Computed values

| compound | space group | system | method | remark | result |
|---|---|---|---|---|---|
| Si$_5$C | P$\bar{3}$m1 | point defect V$_{\mathrm{Si}}^{×}$ (site 2 of 5), 36-atom supercell | r2SCAN-L | - | density of states within about 0.4 eV of the Fermi energy 0.157 states/eV per atom |
| YScCS | P6$_3$mc | - | HSE | - | E$_{form}$ -1.48 eV/atom |
| Ba2AuN2(010) slab | C2/c | 8.5 Å thick | vdW-DF3-opt1 | - | work function Φ 2.25 eV |
| LuSF(11$\bar{2}$0) slab | R$\bar{3}$m | thickness t = 5.8 Å | r²SCAN | - | surface energy σ 1.01 J/m2 |
| Ca$_2$PtO$_4$(100) slab | Pbam | thickness t = 11.4 Å | vdW-DF-C09 | - | ionization potential 3.97 eV |
| Au$_2$GaSn$_2$ | Cmc2$_1$ | point defect Cd$_{\mathrm{Ga}}$, site fraction 1/6 | HSE | - | density of states within about 0.4 eV of the Fermi energy 0.270 states/eV per atom |
| La2NiRuO6 | P21/c | Sb substituting for Ni, 1 of 4 replaced | GGA-PBEsol | - | density of states within about 0.4 eV of the Fermi energy 0.433 states/eV per atom; spin polarization around the Fermi energy -52.62 %; total spin moment per cell 11 μ_B; maximum local spin moment 1.454 μ_B |
| IrRh$_2$Zn | I$\bar{4}$m2 | - | PET-OMAD-S (machine-learned potential) | without LO-TO splitting | maximum zone-center phonon frequency (no LO-TO splitting) 237 1/cm |
| PbHgSSe | P3m1 | - | r²SCAN | - | cell parameter a 4.290 angstrom; lattice parameter c 7.176 angstrom |
| In$_3$Al$_2$As$_4$Sb(100) slab | Imm2 | thickness t = 8.5 Å | WC | doubtful: it includes the strain energy of another functional's geometry | surface energy σ 0.59 J/m2 |
| CoCuSn$_4$ | P4/mmm | point defect Mn$_{\mathrm{Cu}}$, site fraction 1/4 | GGA-PBEsol | doubtful | total spin moment per cell 2.603 μ_B |
| V2MoSi | P42/mmc | Hf substituting for V, 1 in 16 | r2SCAN+rVV10 | doubtful: the average over energy may be far from the value at the Fermi level itself, and can even change the other way | density of states within about 0.4 eV of the Fermi energy 0.770 states/eV per atom |
| V$_2$Te$_3$ | R$\bar{3}$c | neutral vanadium on the Te site, 30-atom supercell | HSE | - | total spin moment per cell 1.507 μ_B; maximum local spin moment 2.385 μ_B |
| Ti$_3$Au$_3$Zn$_3$AlGa$_2$ | P$\bar{1}$ | - | GGA-PBEsol | - | volume per atom 15.3 Å^3/atom |
| TiBr$_2$Cl | Ama2 | - | optPBE-vdW | - | computed E$_g$ 0.00 eV |
| Au$_5$Ag$_4$In$_6$ | Cm | point defect Pb$_{\mathrm{Ag}}$ (site 3 of 4), site fraction 1/12 | GGA-PBEsol | - | cell parameter a 7.827 angstrom; cell length b 4.498 angstrom; lattice parameter c 19.02 angstrom; average distance from the dopant site to its 10 nearest neighbors 3.085 angstrom; per-atom volume change ΔV/V$_0$ 0.927 % |
| H$_2$InAsO$_5$ | P$\bar{1}$ | - | DD-r2SCANH | - | computed largest gap near E$_F$ 6.318 eV; computed E$_{gap}$ (HOMO-LUMO) 6.318 eV |
| ZrRhSn | P$\bar{6}$2c | point defect Pb$_{\mathrm{Sn}}$, site fraction 1/12 | LDA | doubtful: it includes the strain energy of another functional's geometry | substitution energy 0.94 eV |
| TiAl$_3$ | P6$_3$/mmc | point defect He$_{\mathrm{i}}^{×}$, 48-atom supercell | r²SCAN | - | density of states within about 0.4 eV of the Fermi energy 0.491 states/eV per atom |
| Pt$_5$NiGe$_3$ | Cm | point defect Ge$_{\mathrm{Pt}}^{×}$ (site 3 of 3), 27-atom simulation cell, with respect to the elemental phases | r²SCAN | - | E$_f$ 2.12 eV |
| InAl$_2$As$_3$(100) slab | Cmc2$_1$ | thickness t = 12.3 Å | WC | - | conduction band minimum below the vacuum level 3.83 eV |
| Mn$_2$FePtPd$_8$ | Cm | - | GGA-PBEsol | - | E$_{form}$ -0.17 eV/atom |
| A15 V$_3$Pd | - | - | r²SCAN | - | density of states within about 0.4 eV of the Fermi energy 1.269 states/eV per atom |
| PtPd$_2$Ag$_3$ | P$\bar{3}$m1 | - | PET-OMat-S (machine-learned potential) | - | B$_0$ 132 GPa |